Calculated properties

formula, symmetry, system, functional, result
VTi3O8, C2/m, uniaxially strained by -1.5% along [010], SevenNet-0 (machine-learned potential), E_strain 1.891 meV atom⁻¹; uniaxial stress (tension positive) -3.904 GPa
beta-BiAgSe2, -, "+2.4% biaxial strain parallel to (11-20), zero out-of-plane strain", PBEsol, E_strain 11.73 meV atom⁻¹; mean biaxial stress (tension positive) 3.009 GPa
SnPbO2, P4/nmm, "+1.6% biaxial strain parallel to (001), zero out-of-plane strain", PBE+D3(BJ), E_strain 3.840 meV atom⁻¹; mean biaxial stress (tension positive) 2.238 GPa
NiPtGe2, Pmn21, shear strain of +3.6% between the [010] and [001] directions, PET-OMat-S (machine-learned potential), E_strain 4.908 meV atom⁻¹; τ 2.823 GPa